zinc-blende GaAs in F-43m, As on Ga's site, charge +1, spin 1/2, about Td symmetry, nucleus: As with 4 As at 2.53 to 2.54 Å, part of the defect, 2.53 Å from the atom with the most spin by PBEsol on HSE06 geometries (remark: the isotropic part lacks core polarization; in a test radical the isotropic part was over 25% off the all-electron value) -> isotropic ⁷⁵As hyperfine coupling a 2382 MHz, axial ⁷⁵As hyperfine coupling b (A∥ = a + 2b) 0.00 MHz